First-principles data

- FrCeCdTe3 (space group Cmcm): r2SCAN+rVV10 d_NN(Cd–Te) 2.81 Å, d_NN(Ce–Te) 3.21 Å, d_NN(Fr–Te) 3.88 Å
- LiTlZrF₆ (space group P3̄1c): r²SCAN volume per atom 17 Å³/atom
- Sr₂OClF (space group C2/m): r²SCAN electron band mass 0.50 m₀
- lead selenite (PbSeO₃) (space group P2₁/c): r²SCAN conduction-band density-of-states effective mass 3.8 m₀, effective density of states for electrons at T = 300 K 1.9e+20 cm⁻³, energy separation to the next conduction band 0.00 eV, hole mass 4.3 m₀, hole density-of-states effective mass 5.9 m₀, effective density of states for holes at T = 300 K 3.6e+20 cm⁻³
- Pd5Cu2Au4 (space group C2/m): r²SCAN electric field gradient V_zz at Cu -0.62 ×10²¹ V/m², (V_xx − V_yy)/V_zz at the Cu site 0.84, modulus of the copper nuclear quadrupole coupling e²Qq/h 3.31 MHz, highest zero-field quadrupole resonance frequency of the Cu nuclei 1.84 MHz
- Gd₂MnN₃ (space group Immm): HSE06 calculated minimum direct band gap 1.30 eV
- Ba₈Sb₄H₂O (space group I4/mmm): r2SCAN+rVV10 electron occupation of the 2p subshell per oxygen atom 5.3, mean energy of the filled oxygen 2p states measured from the valence band edge -2.77 eV, electron occupation of the 1s subshell per hydrogen atom 1.6, mean energy of the filled hydrogen 1s states measured from the valence band edge -3.34 eV
- Ir₂In₃ (space group Immm): r²SCAN R(450 nm) 34 %, R(550 nm) 41 %, R(633 nm) 49 %, R(650 nm) 51 %
- NiAgIn (space group Cmcm): r²SCAN enthalpy of formation 0.0 eV per atom
- Zr₁₁Co₄Ga₉ (space group Cmmm): r²SCAN bulk resistivity times mean free path along the axis where the product is largest 89.0 ×10⁻¹⁶ Ω m²
- LuScS₂Br₂ (space group Pmm2): r2SCAN+rVV10 distance to the convex hull 8 meV per atom, cohesive energy per atom 5.15 eV per atom, mass per unit volume 4.64 g cm⁻³
- C₁₅H₁₀KNO₅ (space group P2₁): r2SCAN+rVV10 ratio of bulk to shear moduli (K/G) 2.69, longitudinal wave velocity 4.49 km s⁻¹, S-wave velocity V_S 2.24 km s⁻¹, mean sound velocity v_m 2.51 km s⁻¹, characteristic Debye temperature Θ 351 K, κ_ph,min 1.1 W/m·K
- Ta₄Ir₅Sb₅ (space group I4̄): r²SCAN bulk elastic modulus 173 GPa
- NbMnRuIr (space group F4̄3m): r2SCAN+SOC m_L(Nb) with spins along the a direction 0.005 μ_B, m_L(Mn) with spins along the a direction 0.021 μ_B, m_L(Ru) with spins along the a direction 0.015 μ_B, m_L(Ir) with spins along the a direction 0.030 μ_B
- SrCo3Si2 (space group P6/mmm): r²SCAN Re(ε) at 633 nm -2.5, imaginary part of the dielectric function at 633 nm 13
- Mn3Cr3O8 (space group C2/m): r2SCAN+U elastic stiffness C44 55.2 GPa, elastic stiffness C55 61.1 GPa, elastic stiffness C66 55.7 GPa, elastic stiffness C15 -18.5 GPa, elastic stiffness C25 16.6 GPa, elastic stiffness C35 0.2 GPa